We ran HSE on Pt on Mo's site in free-standing monolayer 2H-MoS2 (remark: a hybrid suits the metal reservoir poorly; not checked against measurements) and found that its defect formation energy at q = 0 with bulk fcc Pt and bcc Mo reservoirs is 5.09 eV.
When Br on Se's site in free-standing monolayer 2H-WSe2 is calculated with r2SCAN+rVV10 (remark: not checked against measurements), the ΔH<sub>f</sub> for q = 0 with solid Br and solid Se as reservoirs is 1.84 eV.
When S-substitutional Br in freestanding ML 2H-WS<sub>2</sub> is calculated with rev-vdW-DF2 (remark: a lower bound, as the guest's own compounds aren't counted; not checked against measurements), the zero-charge defect formation energy, tungsten-rich growth conditions, solid Br as reference phase is 1.01 eV and the zero-charge defect formation energy, sulfur-rich growth conditions, solid Br as reference phase is 2.25 eV.